Calculated properties

YGaO3 [P63/mmc] by r²SCAN (remark: has imaginary modes) => min. phonon freq. (imag. as negative) -119 1/cm, high-frequency edge of the phonon DOS 733 1/cm
O7Ru2Sr2 [#227] by r²SCAN (remark: has imaginary modes) => min. phonon freq. (imag. as negative) -226 1/cm
RuSbTe [Pmn21] by r²SCAN (remark: has imaginary modes) => min. phonon freq. (imag. as negative) -202 1/cm, high-frequency edge of the phonon DOS 226 1/cm
F5MnZn [#15] by r2SCAN+U (remark: has imaginary modes) => min. phonon freq. (imag. as negative) -17 1/cm, high-frequency edge of the phonon DOS 709 1/cm, ω_LO,max at Γ 709 1/cm